## GaAlSb2 [P-4m2], Sn on Sb's site, an ordered alloy
HSE results
nearest-neighbour distance dNN of Sn (neighbour: Al), charge 0: 2.62 angstrom
off-centre displacement of the Sn atom at charge 0: 0.06 angstrom